r2SCAN predicts that GeRu2Ti (No. 194) has a calculated band gap of 0.00 eV.

r2SCAN predicts that N15Sr8Ti8 (No. 115) has a density of 4.62 g cm⁻³, an energy above the convex hull of competing phases of 20 meV atom⁻¹, a cohesive energy of the solid of 5.55 eV per atom and a total density of states (TDOS) at EF of 0.08 per eV per atom.

a model fitted to full electron-phonon transport (PBEsol, on bands fitted to HSE06's, with spin-orbit coupling) gives 2H-molybdenum(IV) selenide (No. 194) (carriers: electrons) a maximum n-type power factor (direction-averaged, from a model fitted to full matrix elements) of 35 μW/(cm K²).

G0W0 from r2SCAN (with r2SCAN's spin-orbit coupling added) predicts that BeGeTeO6 (P42nm) has a calculated Eg^dir (G0W0+SOC) of 4.24 eV and a calculated difference between the direct and fundamental band gaps (G0W0+SOC) of 0.00 eV.

r2SCAN predicts that 3R-tantalum disulphide (No. 160) has a transport spin polarization (negative if minority spins dominate) of 0.00 %, a ħω_p (minimum over directions) of 0.56 eV, a highest Drude plasma frequency along any direction of 3.64 eV, a ρλ of 16.8 10⁻¹⁶ Ω m², a resistivity times electron mean free path along the axis where the product is smallest of 11.4 10⁻¹⁶ Ω m² and a resistivity–mean free path product along the least favorable axis of 413.4 10⁻¹⁶ Ω m².

r2SCAN gives diboron trioxide-I a high-frequency dielectric constant ε∞ (r2SCAN) of 2.69.

TASK gives KP2PdRb (No. 63) a calculated Eg^dir − Eg (TASK) of 0.10 eV.

r2SCAN+rVV10 predicts that the AcCsS2(10-14) surface (No. 166) has a VBM depth below vacuum of 4.52 eV.

r2SCAN gives SSeY (No. 14) a bulk elastic modulus of 77 GPa.

r2SCAN gives BaOs3ReSi4 (No. 1) a magnetization M of 0.00 μB per atom.

r2SCAN+rVV10 predicts that Mg3Cd5Se16 (R-3) (temperature: 300) has a max. principal κL (300 K, BTE, r2SCAN) of 1.52 W/(m·K), an isotropic average of the lattice thermal conductivity tensor at 300 K without isotopic disorder (phonon Boltzmann equation, r2SCAN meta-GGA) of 1.51 W/(m·K), a four-phonon scattering rate of heat-carrying phonons normalized to their total rate at 300 K (Boltzmann equation, r2SCAN functional) of 9.1 %, a thermal-conductivity-weighted median phonon mean free path at 300 K from r2SCAN BTE calculations of 39.2 nm, a lattice thermal conductivity along the a axis at 300 K from the Boltzmann transport equation with r2SCAN of 1.48 W/(m·K) and a lattice thermal conductivity along the b axis at 300 K (BTE, r2SCAN) of 1.48 W/(m·K).

DD-RSH-CAM with spin-orbit coupling gives BiAsO3 (P21/c) a calculated excess of the smallest direct bandgap over the fundamental bandgap at the DD-RSH-CAM level of 0.02 eV.

r2SCAN predicts that BaCa4Ge2N6 (No. 12) has a mean atomic volume of 15.9 Å3/atom.

r2SCAN predicts that C4LaSr (No. 13) has a magnetization M of 0.00 μB per atom.

r2SCAN+rVV10 predicts that the ILi5Te4(102) surface (No. 139) (remark: perhaps lowered by a distortion) has a surface energy γ of 0.08 J/m^2.

r2SCAN predicts that HfIrSn (F-43m) has a density of 12.81 g cm⁻³, a cohesive energy of the solid of 6.38 eV per atom and a total density of states (TDOS) at EF of 1.176 per eV per atom.

r2SCAN gives the C5Ti4V(310) surface (No. 87) a surface energy γ of 1.62 J/m^2.

r2SCAN predicts that B6Be12Si (No. 8) has a lowest principal plasma energy of 4.79 eV, a ratio of the second-largest to the largest principal plasma energy of 0.99, a flat-surface absorptance averaged over the solar spectrum of 44 %, a visible light transmission (VLT) at 10 nm film thickness of 83 %, a Q_LSP (−ε′/ε″) at 633 nm of 1.38 and a reflectivity at 633 nm of 61 %.

r2SCAN+rVV10 predicts that NaPS2 (Cc) has a density of 2.20 g cm⁻³, an energy above the convex hull of competing phases of 82 meV atom⁻¹ and a cohesive energy of the solid of 3.43 eV per atom.

HSE06 predicts that LiPaO3 (R3c) has a calculated band gap of 5.19 eV.

r2SCAN gives B4Mg3O (No. 166) a mean atomic volume of 9.6 Å3/atom.

r2SCAN gives HfNa12O6 (No. 148) a width of the transparency window above the lowest plasmon of 0.00 eV, a width of the energy window where the principal components of Re ε differ in sign of 0.00 eV, a chroma in the L*a*b* color space of 24, a CIE L* of 52, a CIELAB red–green component of -18 and a color coordinate b* of 16.

r2SCAN+rVV10 predicts that orthorhombic zinc tin nitride (No. 33) has a density of 6.59 g cm⁻³, an energy above the convex hull of competing phases of -107 meV atom⁻¹ and a cohesive energy of the solid of 3.84 eV per atom.

r2SCAN+rVV10 predicts that MgTe9 (No. 5) has a mean atomic volume of 32.9 Å3/atom.

r2SCAN gives Ca4Cu3H4NiO20V4 (No. 2) a ΔHf of -2.23 eV per atom.

PBEsol predicts that the (001) surface of Pt9AuAs2Se6 (P1) has a surface energy γ of 0.83 J/m^2.

HSE06 predicts that Cs2Pd3Te4 (No. 69) has a mean atomic volume of 35.2 Å3/atom.

r2SCAN predicts that MgHf3N (Cmcm) has a magnetization M of 0.00 μB per atom.

r2SCAN gives O3YZr (No. 5) a lattice thermal conductivity along the a axis at 300 K from the Boltzmann transport equation with r2SCAN of 2.91 W/(m·K), a lattice thermal conductivity along the b axis at 300 K (BTE, r2SCAN) of 2.71 W/(m·K), a c-axis phonon thermal conductivity κph at T = 300 K (Boltzmann transport equation, r²SCAN meta-GGA) of 2.73 W/(m·K), a thermal-conductivity-weighted median phonon mean free path at 300 K from r2SCAN BTE calculations of 33.9 nm, an isotropic average of the lattice thermal conductivity tensor at 300 K without isotopic disorder (phonon Boltzmann equation, r2SCAN meta-GGA) of 2.75 W/(m·K) and a four-phonon scattering rate of heat-carrying phonons normalized to their total rate at 300 K (Boltzmann equation, r2SCAN functional) of 10.9 %.

r2SCAN+rVV10 predicts that the (110) face of potassium metaaluminate (KAlO2) (No. 33) has a surface energy γ of 1.25 J/m^2.

GW (G0W0 from r2SCAN) gives Be2PdSe3 (No. 131) (start: r²SCAN) a calculated band gap of 2.09 eV.

r2SCAN+rVV10 predicts that NHF6 (R3m) has a bulk elastic modulus of 22 GPa.